Computed values

a-In–Ga–Zn–O with cation ratio In:Ga:Zn = 1:1:2, O atom (neighbours Ga at 1.87 Å (which has 4 O), Zn at 1.96 Å (4 O), Zn at 1.99 Å (4 O), Zn at 2.12 Å (4 O); 3.94 Å from the defect) at an O vacancy (charge +2; the missing O was bonded to 2 In and 2 Zn; nearest metals In at 2.0 Å, Zn at 2.4 Å, In at 2.5 Å, Zn at 3.2 Å and Zn at 3.3 Å)
functional: r²SCAN ΔSCF
remark: not checked against measurements; a learned potential made the glass; includes a lasting rearrangement of the glass; without the cell's charged background, about 0.2 eV higher per unit of positive charge
XPS chemical shift ΔEb of the O 1s level relative to its mean in the defect-free film: 0.83 eV

Si0.5Ge0.5(100)-(2×1) with the dangling bond of every dimer atom saturated by one H, O atom (bonded to 2 Si of the surface) of adsorbed atomic O, coverage 0.82 per nm²
functional: HSE06 ΔSCF on r²SCAN+rVV10 geometries
remark: not checked against measurements; one random arrangement of the alloy; a bond of the surface opens
shift in O 1s core ionisation energy relative to oxygen attached to 2 H in H2O gas: -4.15 eV

clean hexagonal La2O3(0001), surface O atom (bonded to 3 La, and to Mo of the adsorbate; 0.1 Å below the adsorbate-free surface's top heavy atom) beside the adsorbed product of the step MoO2Cl2 → MoO2Cl* + Cl*, coverage 0.83 per nm²
functional: r²SCAN ΔSCF on r²SCAN+rVV10 geometries
remark: its lab check passed, but had no case like this; the substrate's O line converged slowly; the product may have lower forms; a little less sure, as it converged slowly
XPS chemical shift of O 1s from the substrate component: 0.38 eV
final-state (screening) contribution to the O 1s binding energy shift from the substrate line: 0.16 eV

low-density a-InGaZnO4 (ρ = 5.53 g/cm³), O atom (neighbours Ga at 1.82 Å (which has 4 O), Zn at 1.99 Å (5 O), In at 2.09 Å (5 O); 2.48 Å from the defect) at an O vacancy holding one H (charge +1; as H on metal; the missing O was bonded to 1 In and 2 Ga; nearest metals Ga at 1.7 Å, In at 2.2 Å, Ga at 2.5 Å, Zn at 3.0 Å and Ga at 3.5 Å)
functional: LAK ΔSCF on r²SCAN geometries
remark: not checked against measurements; a learned potential made the glass; without the cell's charged background, about 0.2 eV higher per unit of positive charge
XPS chemical shift ΔEb of the O 1s level relative to its mean in the defect-free film: 0.29 eV

a-HfO2 (6.7 OH/nm²), O atom (bonded to C, and to 2 Hf of the surface) of intact adsorbed MeCHO, coverage 0.84 per nm²
functional: r²SCAN ΔSCF on r²SCAN+rVV10 geometries
remark: not checked against measurements; one small patch, and a learned potential made the glass; a bond of the surface opens
core-level O 1s binding-energy shift (relative to O bonded to C in gaseous MeCHO): -2.53 eV
initial-state part of the O 1s shift (relative to O bonded to C in gaseous MeCHO): -0.35 eV
final-state (screening) part of the O 1s shift (relative to O bonded to C in gaseous MeCHO): -2.18 eV

bare AlN(10-10), O atom (in OH; bonded to H, and to Al of the surface) of reacted H2O (split into OH (on Al) and H (on N)), coverage 1.08 per nm²
functional: r²SCAN ΔSCF on r²SCAN+rVV10 geometries
remark: not checked against measurements; other products may be lower
shift in O 1s core ionisation energy relative to oxygen attached to 2 H in H2O gas: -4.28 eV
ΔBE_initial(O 1s) vs. O bonded to 2 H in H2O(g): -1.60 eV
final-state term of ΔBE(O 1s) vs. gas-phase H2O (reference O bonded to 2 H): -2.68 eV

a-SiO2 (4.1 OH/nm²), O atom (in C8H11O2Si; bonded to C and Si) of the adsorbed product of the step O-H* + SiPh(OMe)3 → O-SiPh(OMe)2* + MeOH, coverage 0.69 per nm²
functional: HSE06 ΔSCF on r²SCAN+rVV10 geometries
remark: not checked against measurements; one small patch, and a learned potential made the glass; the surface is metastable, as it has a lower form; the product may have lower forms
core-level O 1s binding-energy shift (relative to O bonded to C and Si in gaseous SiPh(OMe)3): 0.34 eV

4H-SiC(0001), with one H on each top Si atom, O atom (in OH; bonded to H, and to Si of the surface; donating an H bond to O) of reacted O3 (split into OH (with H from the slab, on Si) and HO2 (with H from the slab, on Si)), coverage 1.02 per nm²
functional: PBEsol ΔSCF on r²SCAN+rVV10 geometries
remark: not checked against measurements; other products may be lower
O 1s CLS vs. O-bonded O in gas-phase O3: -4.87 eV

a-In–Ga–Zn–O with cation ratio In:Ga:Zn = 4:2:3, O atom (neighbours Ga at 1.82 Å (which has 4 O), In at 2.06 Å (5 O), In at 2.15 Å (5 O)), defect-free, quenched sample 4
functional: r²SCAN ΔSCF
remark: not checked against measurements; a learned potential made the glass
XPS chemical shift ΔEb of the O 1s level relative to its mean in the defect-free film: 0.08 eV

bare InP(110), O atom (bonded to H and C; donating an H bond to O) of intact adsorbed acetylacetone (enol), coverage 0.68 per nm²
functional: HSE06 ΔSCF on r²SCAN+rVV10 geometries
remark: not checked against measurements; less sure, as electrons probably drifted into a level that the hole pulls down
core-level O 1s binding-energy shift (relative to O bonded to H and C in gaseous Hacac): -0.13 eV

a-In–Ga–Zn–O with cation ratio In:Ga:Zn = 10:1:1, O atom (neighbours In at 2.02 Å (which has 5 O), In at 2.04 Å (5 O), In at 2.15 Å (4 O); 3.19 Å from the defect) at an O vacancy (charge 0; the missing O was bonded to 2 In and 1 Ga; nearest metals In at 1.7 Å, In at 1.8 Å, Ga at 2.2 Å, In at 3.6 Å and Zn at 3.8 Å)
functional: LAK ΔSCF on r²SCAN geometries
remark: not checked against measurements; a learned potential made the glass; it may ionize in a larger cell
XPS chemical shift ΔEb of the O 1s level relative to its mean in the defect-free film: -0.55 eV

sandwich of non-crystalline HfO2 between TiN(001) slabs (oxygen content raised by 5.2 atoms per nm²), O atom (bonded to 3 Hf at 2.03 to 2.16 Å; 2.2 Å from the defect's centre; 4.1 Å into the amorphous HfO2 from the electrode's outer plane) at an O vacancy (4.2 Å into the amorphous HfO2 from the electrode's outer plane) in a stack
functional: LAK ΔSCF on r²SCAN geometries
remark: atoms' shifts narrowly missed their lab check; one small model of the interface; the stack has a lower, rebuilt form; includes a wider rearrangement of the stack
XPS binding-energy shift of O 1s from the same atom's defect-free value: 1.01 eV

sapphire (aluminum oxide), P substituting for O (P_O), charge +1, atom: O with 1 P at 1.84 Å and 3 Al at 1.92 to 2.09 Å, 1.8 Å from the defect
functional: PBEsol ΔSCF on r²SCAN geometries
remark: such values missed their lab check
O 1s BE shift vs. pristine crystal: 1.34 eV

amorphous In-Zn oxide (In:Zn = 5:1), O atom (of those within 4 Å) whose 1s level changes most at an O vacancy (charge 0)
functional: HSE06 ΔSCF on r²SCAN geometries
remark: not checked against measurements; a learned potential made the glass; most sites may ionize in a larger cell; some sites aren't minima in HSE06; some sites include a lasting rearrangement of the glass
mean shift in O 1s core-electron binding energy (ΔCEBE) across 6 sites, measured from the oxygen average in the defect-free film: -0.15 eV
O 1s core-level binding energy shift relative to the O average in the defect-free film (minimum over 6 sites): -0.99 eV
maximum ΔEB(O 1s) over 6 sites, referenced to the mean for O in the defect-free film: 0.49 eV
O 1s XPS BE shift variability between sites (1 SD, n = 6): 0.51 eV

HZO (space group Pc), Si substituting for Hf (Si_Hf), polar orthorhombic phase, Hf and Zr in alternate (001) planes, charge 0, atom: O with 2 Zr at 2.04 to 2.17 Å and 1 Hf at 2.07 Å, 2.4 Å from the defect
functional: r²SCAN ΔSCF
remark: such values missed their lab check
O 1s BE shift referenced to the same crystallographic site in the pristine host: -0.77 eV
O 1s BE shift referenced to the mean over O sites in the pristine host: -0.55 eV
initial-state component of the oxygen 1s XPS chemical shift, referenced to the same crystallographic site in the defect-free host: -0.71 eV
core-hole screening component of the oxygen 1s XPS chemical shift vs. the same crystallographic site in the defect-free crystal: -0.06 eV

amorphous HfO2 on amorphous InGaZn4O7, O atom (bonded to 3 Hf at 2.08 to 2.10 Å; 5.4 Å into the amorphous HfO2 from the interface) in a stack
functional: HSE06 ΔSCF
remark: atoms' shifts narrowly missed their lab check; one small model of the interface; includes this model's interface dipole
O 1s chemical shift from the average binding energy in the bulk-like region of the amorphous InGaZn4O7: -0.47 eV

a-In–Ga–Zn–O with cation ratio In:Ga:Zn = 2:1:3, O atom (neighbours Ga at 1.87 Å (which has 4 O), Zn at 1.91 Å (5 O), Zn at 2.15 Å (3 O), In at 2.37 Å (5 O); 3.12 Å from the defect) at an O vacancy holding one H (charge -1; as H on metal; the missing O was bonded to 2 In, 1 Ga and 1 Zn; nearest metals In at 2.1 Å, Zn at 2.1 Å, Ga at 2.1 Å, In at 2.2 Å and Zn at 3.3 Å)
functional: r²SCAN ΔSCF
remark: not checked against measurements; a learned potential made the glass; metals trap two of the electrons, and in HSE06 such forms are almost never as stable as charge +1; includes a lasting rearrangement of the glass; without the cell's charged background, about 0.2 eV higher per unit of positive charge
XPS chemical shift ΔEb of the O 1s level relative to its mean in the defect-free film: 0.27 eV

pristine (010) facet of Pnma NiSi (smallest lattice constant b), O atom (bonded to C, and to Si of the surface; accepting an H bond from O) of intact adsorbed hexafluoroacetylacetone (enol), coverage 0.89 per nm²
functional: PBEsol ΔSCF on r²SCAN+rVV10 geometries
remark: not checked against measurements; the thin slab distorts; the surface is metastable, as it has a lower form
core-level O 1s binding-energy shift (relative to O bonded to C in gaseous Hhfac, after adding the adsorbate-free surface's work function): -1.79 eV

W(001)/orthorhombic Hf0.5Zr0.5O2/W(001) stack, O atom (bonded to 2 Hf at 2.03 to 2.08 Å and 1 W at 2.04 Å; 2.1 Å into the orthorhombic Hf0.5Zr0.5O2 from the electrode's outer plane that the polarization points towards) in a stack
functional: r²SCAN ΔSCF
remark: atoms' shifts narrowly missed their lab check; one small model of the interface; the shift's zero is unsure by a few tenths of an eV
O 1s core-level shift relative to the mean binding energy in orthorhombic Hf0.5Zr0.5O2 3 to 5.5 Å from the metal: -0.19 eV

amorphous GaZnO_x (Ga/Zn = 1/2), O atom (neighbours Ga at 1.86 Å (which has 4 O), Ga at 1.91 Å (4 O), Zn at 2.05 Å (4 O), Zn at 2.05 Å (4 O); 3.43 Å from the defect) at an O vacancy (charge +2; the missing O was bonded to 1 Ga and 2 Zn; nearest metals Zn at 2.5 Å, Zn at 2.5 Å, Ga at 2.9 Å, Ga at 3.1 Å and Ga at 3.4 Å)
functional: HSE06 ΔSCF on r²SCAN geometries
remark: not checked against measurements; a learned potential made the glass; includes a lasting rearrangement of the glass; without the cell's charged background, about 0.2 eV higher per unit of positive charge
XPS chemical shift ΔEb of the O 1s level relative to its mean in the defect-free film: 0.74 eV

Mo(110)-(2×1) with 0.5 ML of O in threefold hollow sites, O atom (bonded to C and Hf, and to Mo of the surface) of intact adsorbed Hf(OMe)4, coverage 0.89 per nm²
functional: PBEsol ΔSCF on r²SCAN+rVV10 geometries
remark: not checked against measurements
core-level O 1s binding-energy shift (relative to O bonded to C and Hf in gaseous Hf(OMe)4, after adding the adsorbate-free surface's work function): -0.21 eV

rutile tin dioxide (space group P42/mnm), O vacancy (V_O), charge +2, atom: O with 3 Sn at 2.02 to 2.21 Å, 2.5 Å from the defect
functional: PBEsol ΔSCF on r²SCAN geometries
remark: such values missed their lab check
O 1s BE shift vs. pristine crystal: 1.21 eV

cubic yttria (space group Ia-3), vacancy–H complex (V_O–H_i), charge -1, atom: O with 4 Y at 2.21 to 2.29 Å, 2.5 Å from the defect
functional: r²SCAN ΔSCF
remark: such values missed their lab check
O 1s BE shift vs. pristine crystal: -0.37 eV
initial-state term of ΔEB(O 1s) (defective minus perfect crystal): -0.39 eV
ΔEB(O 1s) due to final-state effects (vs. the pristine host): 0.02 eV

metal-insulator-metal stack (monoclinic HfO2(010), Mo(110) electrodes, O excess of 5.6 atoms/nm²), O atom (bonded to 3 Hf at 2.03 to 2.15 Å; 3.9 Å into the monoclinic HfO2(010) from the electrode's outer plane) in a stack
functional: LAK ΔSCF on r²SCAN geometries
remark: atoms' shifts narrowly missed their lab check; one small model of the interface; the shift's zero is unsure by a few tenths of an eV
core-level shift (CLS) of O 1s from its mean binding energy in (010)-oriented monoclinic HfO2 between 3 and 5.5 Å from the metal: -0.39 eV